DFT results

According to B2GP-PLYP-D3(BJ)//ωB97X-D3(BJ), gaseous FeF(CO) (name: carbonylfluoroiron) (remark: not checked against measurements; spin-contaminated; not a one-electron transition, so may not be a spectrum's first strong band) has an IE_v of 8.99 eV.
According to transition-state theory on rev-vdW-DF2//r²SCAN+rVV10, the ligand transfer F* + Hhfac → hfac* + HF, which hands hfac to a top Si atom (originally bonded to 3 O and 1 F) on amorphous SiO2 with 4.1×10¹⁴ F atoms/cm² (1.45 nm² slab cell) (remark: r2SCAN+rVV10 missed its lab check on barriers; a lower path may exist; one patch of a glass that a learned potential made) has a base-10 logarithm of the forward rate per unoccupied site in s⁻¹, from the gas at 1 Torr, 150 °C of -12.2, a base-10 logarithm of the forward rate per unoccupied site in s⁻¹, from the gas at 1 Torr, 250 °C of -10.0, a base-10 logarithm of the forward rate per unoccupied site in s⁻¹, from the gas at 1 Torr, 350 °C of -8.5, a log10 of the rate constant (s⁻¹) from the adsorbed state at 150 °C of -5.0, a log10 of the rate constant (s⁻¹) from the adsorbed state at 250 °C of -1.8 and a log10 of the rate constant (s⁻¹) from the adsorbed state at 350 °C of 0.4.
At the RPBE on rescaled r²SCAN geometries level, a free-standing 1.01 nm diameter [100] nanowire of W (Im-3m) (16 atoms per repeat) (remark: not checked against measurements) shows an energy per atom relative to the bulk crystal at 0 K of 1.322 eV per atom and a (E − E_bulk)/A at 0 K (A the nominal surface area) of 3.30 J m⁻².
At the r²SCAN level, Lu-doped wurtzite GaN with Lu on 33.3% of cation sites ((0001) film, 0% biaxial strain, one Ga32Lu16N48 SQS, single-domain) (remark: not checked against measurements) shows a C11 of 259 GPa, a C12 of 130 GPa, a C13 of 118 GPa, a C33 of 225 GPa and a C44 of 71 GPa.
At the RPBE ΔSCF on r²SCAN+rVV10 geometries level, an O atom (bonded to C; 6.2 Å above the adsorbate-free surface's top heavy atom) of intact adsorbed Mo(CO)6 on bare TiN(100) (coverage 0.86 per nm²) (remark: its lab check passed, but had no case like this; a charge-transfer final state, so the main line may lie higher) shows an O 1s binding energy (referenced to the Fermi level, calibrated to one measured line) of 533.12 eV.
According to HSE06 on r²SCAN geometries, an In atom (neighbours O at 2.09, 2.12, 2.14, 2.22, 2.33 and 2.34 Å; nearest metal In at 3.37 Å; 2.57 Å from the defect) at interstitial H (charge +1; as a hydroxyl; nearest metals In at 2.5 Å, In at 2.6 Å, In at 2.7 Å, In at 2.8 Å and In at 3.0 Å) in amorphous In2O3 (remark: such values missed their lab check, which had only other elements; a learned potential made the glass) has an indium-115 quadrupolar coupling C_Q of -219 MHz and a quadrupole asymmetry parameter η of 0.57.
According to ωB97M-V//ωB97X-D3(BJ), the gas-phase dissociation ZnMe(OtBu)⁺ → Zn(OtBu) + CH3⁺ (remark: not checked against measurements) has an E_diss at 0 K of 4.30 eV.
At the RPBE level, a 4-atom Ru cluster on Cu(111) (lowest form found, unreacted with the surface) (remark: the same calculation in r2SCAN+rVV10 missed its lab check; its magnetic state differs between methods) shows a cluster binding energy per atom vs. separated adatoms on the surface (positive = bound) of 1.48 eV, an energy to remove one atom from the cluster as an isolated adatom of 2.41 eV, a ΔE per atom relative to bulk metal of 1.76 eV, an energy released per atom on forming the adsorbed cluster from free gas-phase atoms (positive if exothermic) of 4.21 eV and an E_2 + E_2 − EN (adsorbed clusters, N the total number of atoms) of 2.59 eV.
According to r²SCAN+rVV10, adsorbed BF3 on a bare β-Ga2O3 (010) surface (not dissociated, surface concentration 0.73E14 cm-2) (remark: the surface is metastable, as it has a lower form) has a d_min(F_ads-Ga_surf) of 1.97 angstrom, a d_min(B_ads-O_surf) of 1.44 angstrom and a largest adsorption-induced change in B-F bond length of 0.211 angstrom.
At the optB88-vdW on rev-vdW-DF2 geometries level, an ordered monolayer of the amine C6H7N (R-NH2 → RNH2*, R = phenyl) on adsorbate-free Co(0001) surface (packing density 4.76 molecules/nm², 2 per supercell) (remark: not checked against measurements; uncertain by about 0.2 μB) shows a change in slab spin moment due to the molecular overlayer (ferromagnetic state) of -0.2 μB per molecule.
At the DD-PBE0 on HSE06 geometries level, As at the Si position in β-silicon nitride (P63/m, #176) (charge -2, spin 1/2, about C1 symmetry, nucleus: Si with 4 N at 1.71 to 1.77 Å, 3.11 Å from the atom with the most spin) (remark: this charge is never the stable one; the isotropic part lacks core polarization) shows an A_iso(²⁹Si) of -16.2 MHz and an A_dip(²⁹Si) (A∥ = A_iso + 2A_dip) of -1.04 MHz.
According to ωB97M-V/C-PCM//B3LYP-D4 with no outer waters, aqueous complex formation ([Mn(H2O)6]^2+ + HPO4^2- = [Mn(HPO4)(H2O)5] + H2O) (ligand, in any protonation state: phosphate) (remark: the same calculation in ωB97M-V/SMD missed its lab check) has a log10 of the association constant at 25 °C of 19.6.